First-principles data

Compound, Symmetry, System, Functional, Result
cubic NbZrBaKO6, "F-43m, No. 216", biaxially strained by -0.8% in the (001) plane, PBEsol, E_strain 2.461 meV/atom; direction-averaged in-plane stress σip (positive for tension) -3.349 GPa
RuCo2NiSi8, P2/m, -0.5% biaxial strain in the (001) plane, GFN1-xTB (tight binding), E_strain 0.350 meV/atom; direction-averaged in-plane stress σip (positive for tension) -0.630 GPa
SnSi3, P-4m2, +5.4% shear strain between [100] and [001], optB88-vdW, E_strain 12.64 meV/atom; shear stress σs 3.119 GPa
Fe4SnGe7, Amm2, +1% biaxial strain in the (100) plane, SevenNet-l3i5 (machine-learned potential), E_strain 1.682 meV/atom; direction-averaged in-plane stress σip (positive for tension) 1.749 GPa